Simulation summary

With PBEsol, we obtain for AuKSe2O8 in P-1, no. 2 (remark: doubtful) a mh* (harmonic average over directions) of 4.262 m0.
With PBEsol, we obtain for BeCN2 in I-4m2, no. 119 (remark: doubtful) a mh* (harmonic average over directions) of 0.748 m0.